Computed values

| formula | case | theory | remark | C_Q(¹⁷O) [MHz] |
|---|---|---|---|---|
| amorphous form of InGaZnO₄ | O atom (bonded to 3 In and 1 Zn; 2.58 Å from the defect) at an O vacancy holding one H (charge +1; as H on metal; the missing O was bonded to 2 In and 2 Zn; nearest metals In at 2.0 Å, Zn at 2.2 Å, Zn at 2.2 Å, In at 2.6 Å and Zn at 3.2 Å) | HSE06 on r²SCAN geometries | such values missed their lab check; a learned potential made the glass; the sign means little, as η is near 1 | 2.52 |